Relaxed structures from a DFT study of Ni on Al's site in Al4Sb3As (P-43m)

They can include metastable forms and reference structures, such as a clean host or a free molecule. Learned potentials proposed many of the starting structures, and made any amorphous part.

A periodic cell (Al23As6NiSb18, charge -1, atomic moments summing to 1.5 μB), relaxed in r2SCAN+rVV10 with forces of up to 0.22 eV/Å left:
48
Lattice="-6.0351 -6.0351 6.0351 -6.0351 6.0351 6.0351 -6.0351 0 -12.0703" pbc="T T T"
Sb -9.046 -0.02 -9.031
Al -7.445 1.487 -7.527
Al -10.589 -1.487 -7.423
As -12.062 0 -6.026
As -6.048 0.011 -6.045
Sb -9.043 3.031 -6.048
Sb -9.128 -3.102 -5.894
Ni -10.677 -4.699 -4.658
Al -13.459 -1.489 -4.554
Al -7.5 -1.459 -4.611
Al -10.612 1.462 -4.58
Al -4.604 1.464 -4.601
Sb -11.925 -3.106 -3.105
Sb -6.036 -3.011 -3.016
Sb -15.059 -0.021 -3.003
Sb -9.04 0.006 -3.012
Sb -3.034 0.006 -3.035
Sb -12.081 3.03 -3.009
Al -10.634 -1.465 -1.472
Al -4.582 -1.451 -1.452
Al -10.612 4.647 -1.493
Al -13.548 1.483 -1.404
Al -7.477 1.461 -1.449
Sb -9.04 -3.007 0.002
As -12.067 0.003 -0.01
As -6.029 0.003 0.001
Sb -9.062 3.042 -0.025
Al -10.623 1.459 1.437
Al -7.487 4.585 1.444
Al -7.466 -1.453 1.459
Al -13.558 -1.39 1.461
Al -4.572 1.437 1.46
Sb -12.086 -2.988 3.011
Sb -6.02 -3.022 3.038
Sb -9.048 0.005 3.016
Sb -15.145 0.134 2.958
Sb -6.034 3.013 3.013
Al -7.482 -4.615 4.588
Al -10.613 -1.451 4.597
Al -13.519 1.434 4.584
Al -7.476 1.446 4.596
Al -4.614 4.605 4.601
As -6.044 -6.021 6.035
Sb -9.035 -3.021 6.044
As -12.064 0 6.043
Sb -9.059 3.011 6.042
Al -10.605 1.431 7.504
Al -7.473 4.6 7.46

A periodic cell (Al23As6NiSb18, charge +1), relaxed in r2SCAN+rVV10 with forces of up to 0.10 eV/Å left:
48
Lattice="-6.0351 -6.0351 6.0351 -6.0351 6.0351 6.0351 -6.0351 0 -12.0703" pbc="T T T"
Sb -9.075 -0.083 -8.993
Al -7.459 1.413 -7.535
Al -10.665 -1.542 -7.376
Al -10.66 4.626 -7.437
Sb -9.037 3.027 -6.082
As -12.064 -0.002 -6.012
As -6.033 0.021 -6.048
Sb -9.05 -3.132 -5.836
Ni -10.643 -4.724 -4.76
Al -13.468 -1.517 -4.62
Al -7.425 -1.442 -4.567
Al -10.594 1.45 -4.581
Al -4.601 1.49 -4.596
Sb -11.902 -3.186 -3.172
Sb -15.043 -0.061 -2.993
Sb -9.006 0.012 -3.026
Sb -3.052 0.004 -3.04
Sb -12.08 3.027 -3.011
Al -10.538 -1.521 -1.521
Al -10.652 4.682 -1.528
Al -4.573 -1.442 -1.436
Al -13.488 1.401 -1.418
Al -7.458 1.469 -1.447
As -11.99 -0.04 -0.06
Sb -9.046 3.091 -0.078
Sb -9.002 -3.033 0.009
As -6.025 0.008 0.009
As -0.077 0.034 0.069
Al -13.514 -1.398 1.363
Al -10.571 1.458 1.395
Al -7.49 4.607 1.437
Al -7.437 -1.458 1.463
Al -4.594 1.429 1.507
Sb -15.127 0.211 2.886
Sb -6.022 -3.08 3.047
Sb -12.101 -2.954 3.005
Sb -9.027 -0.003 2.997
Sb -12.005 3.012 3.004
Sb -6.056 3.04 3.032
Al -7.533 -4.616 4.588
Al -10.61 -1.437 4.584
Al -7.479 1.438 4.588
Al -13.461 1.47 4.578
Sb -9.077 -3.038 6.047
As -12.063 -0.006 6.029
Sb -9.071 2.981 6.032
Al -10.595 1.403 7.492
Al -7.531 4.545 7.481

A periodic cell (Al23As6NiSb18, charge +1, atomic moments summing to 1.3 μB), relaxed in r2SCAN+rVV10 with forces of up to 0.11 eV/Å left:
48
Lattice="-6.0351 -6.0351 6.0351 -6.0351 6.0351 6.0351 -6.0351 0 -12.0703" pbc="T T T"
Sb -9.059 -0.053 -8.987
Al -7.493 1.447 -7.469
Al -10.652 -1.521 -7.4
As -12.059 -5.991 -6.017
As -12.065 -0.012 -6.008
As -6.066 0.011 -6.015
Sb -9.066 3.04 -6.044
Sb -9.068 -3.185 -5.905
Ni -10.692 -4.652 -4.661
Al -13.468 -1.511 -4.587
Al -7.482 -1.476 -4.568
Al -10.612 1.453 -4.577
Al -4.617 1.476 -4.575
Sb -11.961 -3.166 -3.071
Sb -15.05 -0.041 -3.018
Sb -9.042 -0.006 -3.022
Sb -3.038 0.008 -3.024
Sb -12.077 3.041 -3.024
Al -10.59 -1.484 -1.469
Al -13.495 1.425 -1.456
Al -7.476 1.463 -1.454
Al -10.68 4.683 -1.495
Al -4.58 -1.436 -1.434
Sb -9.053 3.092 -0.068
Sb -9.039 -3.023 0.022
As -12.027 -0.004 -0.041
As -6.033 0.013 0.002
Al -13.532 -1.379 1.387
Al -1.452 -1.423 1.445
Al -10.595 1.471 1.403
Al -7.485 4.608 1.443
Al -7.458 -1.438 1.461
Al -4.587 1.423 1.49
Sb -15.146 0.186 2.908
Sb -12.11 -2.956 3.01
Sb -6.027 -3.045 3.031
Sb -9.045 0.015 3.004
Sb -12.029 3.014 3.016
Sb -6.05 3.024 3.02
Al -7.5 -4.592 4.588
Al -10.612 -1.438 4.591
Al -7.478 1.443 4.597
Al -13.483 1.482 4.606
Sb -9.06 -3.037 6.048
As -12.063 0.003 6.035
Sb -9.044 3.019 6.043
Al -10.594 1.434 7.49
Al -10.642 -1.42 10.629

A periodic cell (Al23As6NiSb18, charge +1, atomic moments summing to 2.4 μB), relaxed in r2SCAN+rVV10 with forces of up to 0.11 eV/Å left:
48
Lattice="-6.0351 -6.0351 6.0351 -6.0351 6.0351 6.0351 -6.0351 0 -12.0703" pbc="T T T"
Sb -9.048 -0.016 -9.035
Al -7.461 1.453 -7.507
Al -10.628 -1.439 -7.439
As -12.029 -6.015 -5.985
As -12.068 0.028 -6.033
As -6.038 -0.001 -6.044
Sb -9.028 3.02 -6.046
Sb -9.156 -3.124 -5.943
Ni -10.661 -4.645 -4.629
Al -13.459 -1.439 -4.577
Al -7.483 -1.443 -4.603
Al -10.619 1.47 -4.592
Al -4.604 1.454 -4.581
Sb -11.961 -3.121 -3.107
Sb -15.079 -0.014 -3.013
Sb -9.054 0.007 -3.029
Sb -3.016 0.008 -3.005
Sb -12.085 3.015 -3.006
Al -10.627 -1.445 -1.467
Al -4.591 -1.448 -1.454
Al -10.63 4.623 -1.478
Al -16.658 -1.432 -1.418
Al -13.519 1.452 -1.41
Al -7.477 1.451 -1.448
Sb -9.05 -3.035 -0.006
As -12.063 -0.011 -0.004
As -6.031 0.002 -0.007
Sb -9.052 3.043 -0.024
Al -7.466 -1.432 1.45
Al -1.442 -1.439 1.443
Al -10.609 1.454 1.426
Al -7.485 4.594 1.444
Al -13.534 -1.413 1.45
Al -4.593 1.439 1.457
Sb -15.164 0.094 2.943
Sb -12.081 -2.999 3.027
Sb -6.027 -3.029 3.031
Sb -9.05 0.003 3.012
Sb -12.069 3.008 2.999
Sb -6.032 3.031 3.023
Al -7.448 -4.616 4.619
Al -10.615 -1.437 4.604
Al -13.516 1.435 4.572
Al -7.486 1.461 4.586
As -12.075 0 6.034
Sb -9.058 3.019 6.04
Sb -9.029 -3.027 6.052
Al -10.62 1.439 7.481

A periodic cell (Al23As6NiSb18, charge +3), relaxed in r2SCAN+rVV10:
48
Lattice="-6.0351 -6.0351 6.0351 -6.0351 6.0351 6.0351 -6.0351 0 -12.0703" pbc="T T T"
Sb -9.047 -0.071 -8.998
Al -7.458 1.396 -7.498
Sb -9.036 3.019 -6.073
As -12.08 -5.999 -6.023
As -12.058 0.016 -6.031
As -6.044 0.001 -6.014
Sb -9.121 -3.167 -5.873
Ni -10.665 -4.732 -4.685
Al -13.448 -1.489 -4.649
Al -7.472 -1.459 -4.556
Al -10.603 1.46 -4.577
Al -4.625 1.481 -4.577
Sb -11.9 -3.186 -3.161
Sb -15.031 -0.067 -3.021
Sb -9.024 0.006 -3.022
Sb -3.044 0.004 -3.035
Sb -12.086 3.027 -3
Al -10.549 -1.474 -1.478
Al -10.679 4.657 -1.471
Al -4.581 -1.434 -1.436
Al -13.511 1.393 -1.439
Al -7.45 1.459 -1.437
As -12.018 -0.022 -0.05
Sb -9.03 3.078 -0.058
Sb -9.033 -3.058 0.006
As -6.021 -0.002 -0.001
Al -1.461 -1.453 1.446
Al -13.511 -1.391 1.364
Al -7.445 -1.441 1.441
Al -10.585 1.453 1.379
Al -7.471 4.624 1.445
Al -4.584 1.417 1.492
Sb -15.153 0.18 2.913
Sb -6.014 -3.072 3.01
Sb -12.107 -2.957 3.02
Sb -9.033 0 2.987
Sb -12.021 2.982 3
Sb -6.047 3.019 3.014
Al -7.505 -4.583 4.572
Al -4.649 -1.498 4.65
Al -10.603 -1.424 4.583
Al -7.482 1.45 4.572
Al -13.44 1.458 4.625
Sb -9.062 -3.052 6.041
As -12.04 -0.014 6.044
Sb -9.046 3.001 6.024
Al -10.572 1.415 7.481
Al -10.627 -1.422 10.628

A periodic cell (Al23As6NiSb18, charge -3), relaxed in r2SCAN+rVV10 with forces of up to 0.22 eV/Å left:
48
Lattice="-6.0351 -6.0351 6.0351 -6.0351 6.0351 6.0351 -6.0351 0 -12.0703" pbc="T T T"
Sb -8.992 0.02 -9.058
Al -7.411 1.56 -7.532
Al -10.514 -1.448 -7.435
As -6.03 0.027 -6.06
As -12.049 -0.002 -6.02
Sb -9.039 3.045 -6.028
As -11.944 -5.92 -5.931
Sb -9.193 -3.117 -5.882
Al -7.52 -1.465 -4.686
Ni -10.65 -4.614 -4.606
Al -10.613 1.481 -4.576
Al -4.577 1.451 -4.612
Al -13.43 4.649 -4.646
Al -13.454 -1.458 -4.488
Sb -11.908 -3.112 -3.139
Sb -6.086 -3 -3.007
Sb -15.069 0.018 -2.968
Sb -9.055 -0.028 -3.017
Sb -2.998 0.018 -3.017
Sb -12.065 3.047 -3.002
Sb -6.03 3.014 -3.017
Al -10.723 -1.453 -1.467
Al -4.574 -1.465 -1.458
Al -10.556 4.651 -1.487
Al -16.698 -1.389 -1.378
Al -7.486 1.433 -1.449
Al -13.564 1.561 -1.371
Sb -9.052 -2.994 -0.031
As -12.106 0.031 0.027
As -6.018 -0.004 0.003
Sb -9.063 3.005 0.006
Al -4.545 1.447 1.444
Al -7.473 -1.462 1.454
Al -13.575 -1.382 1.528
Al -10.654 1.46 1.471
Al -7.473 4.56 1.459
Sb -15.211 0.149 2.913
Sb -9.052 0.002 3.03
Sb -5.997 3.01 3.029
Sb -6.012 -2.992 3.059
Al -7.403 -4.641 4.648
Al -10.609 -1.469 4.619
Al -13.565 1.373 4.559
Al -7.461 1.448 4.611
Sb -8.993 -3.007 6.053
As -12.061 -0.005 6.058
Sb -9.042 3.019 6.065
Al -10.615 1.443 7.522

A periodic cell (Al23As6NiSb18, charge -2, atomic moments summing to 0.8 μB), relaxed in r2SCAN+rVV10 with forces of up to 0.18 eV/Å left:
48
Lattice="-6.0351 -6.0351 6.0351 -6.0351 6.0351 6.0351 -6.0351 0 -12.0703" pbc="T T T"
Sb -9.035 -0.005 -9.031
Al -7.462 1.525 -7.504
Al -10.553 -1.494 -7.422
As -12.013 -5.987 -5.988
As -12.056 -0.019 -6.018
As -6.047 0.021 -6.047
Sb -9.059 3.043 -6.023
Sb -9.117 -3.124 -5.905
Ni -10.708 -4.59 -4.643
Al -7.506 -1.467 -4.642
Al -10.619 1.465 -4.577
Al -4.593 1.461 -4.603
Al -13.469 -1.487 -4.513
Sb -11.959 -3.104 -3.068
Sb -6.049 -3.003 -3.009
Sb -15.069 0.001 -2.996
Sb -9.053 -0.015 -3.018
Sb -3.016 0.011 -3.024
Sb -12.071 3.042 -3.021
Al -10.675 -1.461 -1.461
Al -4.576 -1.455 -1.453
Al -7.489 1.45 -1.46
Al -10.598 4.67 -1.509
Al -13.539 1.521 -1.412
Sb -9.041 -3.002 -0.008
As -12.078 0.022 0.003
As -6.029 0.004 -0.001
Sb -9.069 3.04 -0.031
Al -1.414 -1.402 1.41
Al -10.633 1.47 1.445
Al -7.486 4.574 1.444
Al -7.471 -1.453 1.46
Al -13.574 -1.369 1.487
Al -4.568 1.436 1.459
Sb -15.194 0.161 2.911
Sb -12.085 -2.996 3.006
Sb -6.024 -3.015 3.045
Sb -9.052 0.009 3.021
Sb -6.025 3.013 3.019
Al -7.446 -4.633 4.622
Al -10.614 -1.461 4.602
Al -13.552 1.41 4.555
Al -7.465 1.438 4.606
Sb -9.025 -3.021 6.048
As -12.072 0.001 6.037
Sb -9.049 3.014 6.05
Al -10.615 1.438 7.504
Al -10.656 -1.409 10.654

A periodic cell (Al23As6NiSb18, atomic moments summing to 0.8 μB), relaxed in r2SCAN+rVV10 with forces of up to 0.16 eV/Å left:
48
Lattice="-6.0351 -6.0351 6.0351 -6.0351 6.0351 6.0351 -6.0351 0 -12.0703" pbc="T T T"
Sb -9.068 -0.048 -8.983
Al -7.495 1.478 -7.485
Al -10.63 -1.538 -7.381
As -12.063 -0.017 -6.001
As -6.085 0.021 -6.024
Sb -9.076 3.061 -6.04
Sb -9.076 -3.185 -5.874
Ni -10.679 -4.726 -4.66
Al -13.456 -1.532 -4.564
Al -7.49 -1.481 -4.574
Al -10.613 1.46 -4.571
Al -4.627 1.486 -4.593
Sb -11.933 -3.171 -3.07
Sb -15.04 -0.042 -3.006
Sb -9.041 0 -3.014
Sb -3.061 0.014 -3.046
Sb -12.082 3.061 -3.03
Al -10.603 -1.494 -1.476
Al -7.482 1.473 -1.459
Al -10.67 4.708 -1.508
Al -4.576 -1.43 -1.433
Al -13.502 1.454 -1.442
Sb -9.061 3.101 -0.072
Sb -9.03 -3.002 0.032
As -12.025 0.007 -0.04
As -6.035 0.024 0.004
Al -13.548 -1.352 1.401
Al -1.456 -1.405 1.427
Al -10.598 1.484 1.413
Al -7.492 4.606 1.444
Al -7.455 -1.432 1.472
Al -4.586 1.432 1.49
Sb -6.027 -3.039 3.038
Sb -12.113 -2.944 3.005
Sb -9.043 0.025 3.013
Sb -15.109 0.224 2.955
Sb -12.03 3.031 3.027
Sb -6.051 3.027 3.022
Al -7.526 -4.602 4.565
Al -10.614 -1.434 4.595
Al -7.472 1.445 4.609
Al -13.47 1.491 4.626
As -6.067 -5.971 6.027
Sb -9.059 -3.028 6.047
Sb -9.05 3.022 6.047
As -12.054 0.011 6.053
Al -10.583 1.435 7.508
Al -10.668 -1.402 10.634

A periodic cell (Al23As6NiSb18, atomic moments summing to 1.9 μB), relaxed in r2SCAN+rVV10 with forces of up to 0.12 eV/Å left:
48
Lattice="-6.0351 -6.0351 6.0351 -6.0351 6.0351 6.0351 -6.0351 0 -12.0703" pbc="T T T"
Al -7.466 -1.433 -10.623
Sb -9.045 -0.017 -9.029
Al -7.453 1.457 -7.503
Al -10.621 -1.469 -7.446
As -12.034 -5.998 -5.997
As -12.068 0.008 -6.032
As -6.041 0.001 -6.031
Sb -9.039 3.02 -6.047
Sb -9.126 -3.097 -5.942
Ni -10.656 -4.637 -4.633
Al -13.476 -1.47 -4.582
Al -7.5 -1.462 -4.594
Al -10.618 1.458 -4.583
Al -4.6 1.46 -4.582
Sb -11.968 -3.107 -3.105
Sb -15.067 -0.018 -3.015
Sb -9.046 0.005 -3.017
Sb -3.017 0.008 -3.014
Sb -12.079 3.022 -3.004
Al -10.62 -1.463 -1.469
Al -10.629 4.625 -1.472
Al -16.659 -1.428 -1.427
Al -4.583 -1.449 -1.447
Al -13.539 1.455 -1.424
Al -7.475 1.453 -1.442
Sb -9.05 -3.02 -0.002
As -12.067 -0.006 -0.015
As -6.027 0.001 0.004
Sb -9.052 3.041 -0.021
Al -13.54 -1.413 1.443
Al -10.619 1.452 1.426
Al -7.483 4.593 1.449
Al -7.472 -1.45 1.451
Al -4.578 1.442 1.465
Sb -15.162 0.095 2.941
Sb -12.087 -2.993 3.019
Sb -6.027 -3.025 3.026
Sb -9.051 0.004 3.01
Sb -12.064 3.016 3.012
Sb -6.033 3.026 3.024
Al -7.467 -4.594 4.606
Al -10.616 -1.446 4.592
Al -13.523 1.444 4.575
Al -7.483 1.453 4.588
Sb -9.045 -3.019 6.043
As -12.073 0 6.031
Sb -9.047 3.022 6.044
Al -10.613 1.439 7.487

A periodic cell (Al23As6NiSb18, charge +2, atomic moments summing to 0.7 μB), relaxed in r2SCAN+rVV10 with forces of up to 0.10 eV/Å left:
48
Lattice="-6.0351 -6.0351 6.0351 -6.0351 6.0351 6.0351 -6.0351 0 -12.0703" pbc="T T T"
As -6.073 0.036 -12.025
Sb -9.062 -0.074 -8.996
Al -7.458 1.402 -7.514
Al -10.679 -1.518 -7.399
Sb -9.037 3.023 -6.079
As -12.064 0.009 -6.02
As -6.032 0.012 -6.033
Sb -9.083 -3.15 -5.861
Ni -10.659 -4.712 -4.715
Al -7.442 -1.448 -4.564
Al -10.598 1.453 -4.581
Al -4.606 1.486 -4.586
Sb -11.911 -3.173 -3.159
Sb -15.041 -0.059 -3.005
Sb -9.013 0.008 -3.028
Sb -3.046 0.003 -3.033
Sb -12.081 3.027 -3.009
Al -10.538 -1.499 -1.5
Al -10.665 4.664 -1.5
Al -16.678 -1.419 -1.423
Al -4.578 -1.437 -1.433
Al -13.493 1.393 -1.43
Al -7.454 1.461 -1.442
As -12 -0.034 -0.056
Sb -9.036 3.085 -0.069
Sb -9.013 -3.044 0.006
As -6.025 0.003 0.007
Al -13.506 -1.405 1.36
Al -10.573 1.453 1.385
Al -7.483 4.614 1.441
Al -7.442 -1.453 1.455
Al -4.592 1.426 1.502
Sb -15.139 0.188 2.89
Sb -6.019 -3.076 3.032
Sb -12.102 -2.959 3.013
Sb -9.031 -0.002 2.993
Sb -12.011 2.997 2.998
Sb -6.057 3.031 3.025
Al -7.521 -4.598 4.585
Al -10.607 -1.433 4.582
Al -7.484 1.443 4.581
Al -13.453 1.466 4.596
Sb -9.073 -3.043 6.045
As -12.055 -0.011 6.033
Sb -9.06 2.993 6.031
Al -7.431 -1.5 7.433
Al -10.59 1.409 7.484
Al -7.514 4.562 7.485

A periodic cell (Al23As6NiSb18, charge +2, atomic moments summing to 1.8 μB), relaxed in r2SCAN+rVV10 with forces of up to 0.11 eV/Å left:
48
Lattice="-6.0351 -6.0351 6.0351 -6.0351 6.0351 6.0351 -6.0351 0 -12.0703" pbc="T T T"
Sb -9.052 -0.062 -9.002
Al -7.488 1.434 -7.481
Al -10.647 -1.505 -7.399
Sb -9.045 3.029 -6.054
As -12.039 -6.02 -6.004
As -12.051 -0.001 -6.016
As -6.051 0.003 -6.034
Sb -9.072 -3.219 -5.91
Ni -10.685 -4.658 -4.665
Al -13.441 -1.488 -4.592
Al -7.456 -1.462 -4.583
Al -10.601 1.454 -4.59
Al -4.608 1.465 -4.58
Sb -11.945 -3.185 -3.08
Sb -15.058 -0.047 -3.029
Sb -9.038 -0.012 -3.04
Sb -3.025 0.003 -3.017
Sb -12.072 3.022 -3.032
Al -10.583 -1.476 -1.473
Al -13.468 1.408 -1.453
Al -7.472 1.452 -1.467
Al -10.674 4.672 -1.512
Al -4.582 -1.444 -1.449
Sb -9.046 3.085 -0.081
Sb -9.028 -3.047 0.01
As -12.014 -0.022 -0.041
As -6.032 0.003 -0.016
Al -13.517 -1.394 1.383
Al -1.454 -1.444 1.435
Al -10.577 1.463 1.393
Al -7.482 4.602 1.427
Al -7.446 -1.432 1.453
Al -4.596 1.408 1.472
Sb -15.138 0.167 2.895
Sb -6.019 -3.054 3.032
Sb -12.098 -2.971 3.009
Sb -9.037 0.005 3
Sb -12.026 2.996 2.994
Sb -6.043 3.023 3.01
Al -7.465 -4.626 4.601
Al -10.608 -1.439 4.594
Al -7.469 1.439 4.592
Al -13.475 1.466 4.587
As -12.063 -0.003 6.026
Sb -9.052 3.006 6.033
Sb -9.035 -3.05 6.05
Al -10.602 1.423 7.475
Al -10.631 -1.435 10.633

A periodic cell (Al47As12NiSb36, charge -1, atomic moments summing to 1.5 μB), relaxed in r2SCAN+rVV10:
96
Lattice="6.0351 12.0703 6.0351 6.0351 6.0351 -12.0703 -6.0351 12.0703 -6.0351" pbc="T T T"
Sb 3.015 12.072 -15.087
Sb -0.002 15.11 -15.09
Al 1.475 16.721 -13.568
Al 4.582 25.594 -13.521
Sb 3.036 9.05 -12.068
As 0 12.073 -12.067
Sb 3.002 15.106 -12.091
As -0.001 18.105 -12.077
Sb 3.031 21.134 -12.08
Al 4.648 10.569 -10.59
Al 1.454 13.519 -10.617
Al -1.444 16.66 -10.62
Al 4.582 16.658 -10.629
Al 1.453 19.56 -10.642
Al 4.587 22.698 -10.62
Al 7.481 25.606 -10.621
Sb 3.035 6.034 -9.055
Sb 6.177 8.961 -9.134
Sb 0.002 9.05 -9.052
Sb 3.033 12.045 -9.061
Sb 6.033 15.081 -9.057
Sb 3.01 18.104 -9.054
Sb 9.035 18.109 -9.067
Sb 0 21.11 -9.052
Sb -3.021 12.071 -9.031
Sb -0.017 15.071 -9.036
Sb 6.039 21.124 -9.047
Sb 3.02 24.145 -9.045
Al 4.645 7.509 -7.534
Al 1.449 10.624 -7.479
Al 7.455 10.595 -7.51
Al 4.587 13.508 -7.49
Al 1.441 16.65 -7.484
Al 7.484 16.655 -7.488
Al 10.616 19.521 -7.486
Al 4.586 19.552 -7.484
Al 1.445 22.693 -7.483
Al 7.491 22.691 -7.471
Al 4.597 25.604 -7.485
Al -1.497 13.546 -7.425
Sb 3.035 9.036 -6.053
Sb 3.015 3.017 -6.031
As -0.001 6.037 -6.031
Sb -3.024 9.076 -6.033
As -0.007 12.069 -6.035
As 6.032 12.058 -6.038
Sb 3.017 15.076 -6.034
Sb 9.041 15.076 -6.026
As -0.003 18.096 -6.036
As 6.039 18.105 -6.033
As 12.056 18.125 -6.044
Sb 3.021 21.123 -6.032
Sb -3.098 14.998 -5.891
Ni -4.649 13.411 -4.652
Al 1.453 7.484 -4.581
Al 4.585 10.615 -4.592
Al -1.497 10.686 -4.558
Al 1.427 13.524 -4.582
Al 7.474 13.511 -4.591
Al -1.472 16.632 -4.613
Al 4.586 16.658 -4.588
Al 10.63 16.676 -4.628
Al 1.444 19.548 -4.594
Al 7.496 19.556 -4.587
Al 4.582 22.706 -4.576
Sb -3.078 12.217 -3.078
Sb 0.002 3.013 -2.995
Sb 3.008 6.01 -3.001
Sb -0.02 9.069 -3.033
Sb 3.014 12.069 -3.023
Sb -0.01 15.098 -3.002
Sb 6.037 15.087 -3.013
Sb -3.006 18.088 -3.005
Sb 3.023 18.11 -3.013
Sb 0.006 21.111 -3.027
Al 1.439 10.622 -1.453
Al -1.459 13.495 -1.459
Al 7.491 16.671 -1.451
Al 1.479 4.534 -1.386
Al -1.444 7.485 -1.443
Al 4.58 7.473 -1.448
Al 4.585 13.517 -1.449
Al 1.45 16.662 -1.447
Al 4.582 19.57 -1.436
Al 1.404 22.712 -1.438
As 0 6.022 0.001
Sb 3.011 9.046 -0.001
As 0 12.068 0.001
As 6.035 12.07 0.006
Sb 3.022 15.089 0.006
As 0.001 18.111 0.003
Al 1.441 13.516 1.442
Al 1.452 7.463 1.453
Al 4.58 10.62 1.45
Al 7.482 13.521 1.462
Al 4.598 16.655 1.461

A periodic cell (Al47As12NiSb36, charge +1, atomic moments summing to 1.4 μB), relaxed in r2SCAN+rVV10:
96
Lattice="6.0351 12.0703 6.0351 6.0351 6.0351 -12.0703 -6.0351 12.0703 -6.0351" pbc="T T T"
As 0.018 18.129 -18.075
Ni 1.359 19.516 -16.725
Sb 2.892 18.238 -15.201
Al 1.436 16.687 -13.559
Al 4.564 13.521 -13.519
Al 4.551 19.53 -13.537
Al 4.579 25.583 -13.512
As 6.015 12.08 -12.072
Sb 2.981 15.108 -12.081
As 0.005 18.095 -12.068
As 6.011 18.101 -12.078
Sb 3.005 21.11 -12.069
As 6.024 24.135 -12.067
Al 4.604 10.596 -10.632
Al 1.422 13.503 -10.609
Al 7.468 13.515 -10.621
Al -1.463 16.646 -10.615
Al 4.572 16.655 -10.629
Al 1.438 19.549 -10.611
Al 7.464 19.551 -10.629
Al 4.58 22.688 -10.621
Al 7.47 25.589 -10.621
Sb 6.146 9.002 -9.15
Sb 9.039 12.069 -9.05
Sb 6.016 15.082 -9.055
Sb 9.034 18.1 -9.054
Sb 3.006 24.134 -9.056
Sb 6.018 27.16 -9.057
Sb 3.017 12.047 -9.048
Sb -0.049 15.072 -9.006
Sb 3.004 18.092 -9.048
Sb 6.021 21.115 -9.049
Sb 9.036 24.138 -9.05
Al 4.631 7.449 -7.527
Al 1.434 10.61 -7.476
Al 7.476 10.612 -7.481
Al 4.577 13.511 -7.484
Al 1.434 16.648 -7.474
Al 7.464 16.655 -7.484
Al 4.571 19.548 -7.479
Al 10.621 19.525 -7.466
Al 1.433 22.692 -7.475
Al 7.469 22.688 -7.479
Al 4.571 25.586 -7.481
Al -1.509 13.475 -7.416
Sb 3.047 9.036 -6.063
As -0.011 12.056 -6.011
As 6.018 12.059 -6.037
Sb 3.009 15.082 -6.031
Sb 9.036 15.083 -6.041
As -0.015 18.095 -6.032
As 6.019 18.1 -6.035
Sb 3.006 21.123 -6.029
Sb 9.044 21.116 -6.038
As 6.02 24.139 -6.034
Sb -3.127 15.03 -5.9
Al 1.445 7.464 -4.587
Al -1.501 10.644 -4.574
Al 4.579 10.615 -4.583
Al 1.444 13.512 -4.582
Al 7.471 13.51 -4.59
Al -1.458 16.648 -4.572
Al 4.579 16.656 -4.587
Al 10.621 16.657 -4.605
Al 1.436 19.545 -4.582
Al 7.466 19.551 -4.595
Al 4.575 22.693 -4.579
Sb 3.005 6.01 -2.99
Sb 6.025 9.048 -3.01
Sb -0.023 9.066 -3.027
Sb 3.007 12.059 -3.011
Sb -0.013 15.072 -3.011
Sb 6.029 15.088 -3.016
Sb 3.004 18.1 -3.01
Sb 9.046 18.102 -3.034
Sb -0.017 21.116 -3.017
Sb 6.024 21.12 -3.014
Sb 2.99 24.133 -3.008
Al 1.418 4.552 -1.4
Al 4.573 7.475 -1.439
Al 1.43 10.618 -1.442
Al 4.579 13.515 -1.448
Al 1.437 16.653 -1.439
Al 7.476 16.66 -1.447
Al 4.578 19.55 -1.444
Al 1.416 22.69 -1.43
Sb 3.005 9.046 0.003
As 6.023 12.069 0.004
Sb 3.009 15.083 0.004
Sb 9.041 15.087 0.003
As 6.024 18.1 0.005
Sb 3.001 21.122 -0.001
Al 4.575 10.623 1.45
Al 7.465 13.517 1.452
Al 4.577 16.655 1.455
Sb 6.018 15.08 3.029
